Simulation summary

According to DFT (PBEsol), In5As2P2Sb in P1 (P1 order with 44% unlike pairs) has an E_f of -0.2 eV per atom.
According to rev-vdW-DF2, SnMoSSe3 in Pm has an E_f of -0.4 eV per atom.
At the HSE06 hybrid DFT level, Au1 Y2 Zn3 in P4mm, #99 shows an E_f of -0.4 eV per atom.
At the DFT (PBEsol) level, Mn2Ir2Co2GaSi in P-4m2 shows an E_f of -0.4 eV per atom.
According to MACE-MPA-0 (machine-learned potential), Gd3ZrO in P-4m2 has an E_f of -1.1 eV per atom.
At the r2SCAN meta-GGA level, D03 Mn3Si shows an E_f of -0.1 eV per atom. When it is measured, the formation enthalpy is -137 kJ/mol, or -0.356 eV/atom (298 K).
According to PET-OMat-S (machine-learned potential), B2 Co1 Ni1 in Amm2, #38 has an E_f of -0.3 eV per atom.
According to DFT (PBEsol), Bi1 In1 Se1 Te1 in R3m, #160 has an E_f of -0.3 eV per atom.
According to r2SCAN meta-GGA, Li3 Pd2 Pt1 Sc3 Si3 in Imm2, #44 has an E_f of -0.9 eV per atom.
At the SevenNet-0 (machine-learned potential) level, Al1 N8 Sc7 in R-3m, #166 shows an E_f of -1.8 eV per atom.
According to PET-OMAD-S (machine-learned potential), Ag1 Zn5 in P4/mmm, #123 has an E_f of 0.0 eV per atom.
At the DFT (PBEsol) level, Hf1 N4 Ti3 V8 in I4mm, #107 shows an E_f of -1.0 eV per atom.
According to PET-OMat-S (machine-learned potential), Ge1 Ni2 Si3 Ti3 in Cm, #8 has an E_f of -0.6 eV per atom.
According to PET-OMat-S (machine-learned potential), Cu1 Ni1 P2 Sr1 in F222, #22 (ordered variant in F222) has an E_f of -0.7 eV per atom.
At the optB88-vdW level, AuInO2 in P63/mmc shows an E_f of -1.1 eV per atom.
According to AM05, Cu1 Ir1 Nb2 Ti2 in P4/mmm, #123 (remark: doubtful: it includes the strain energy of another functional's geometry) has an E_f of -0.2 eV per atom.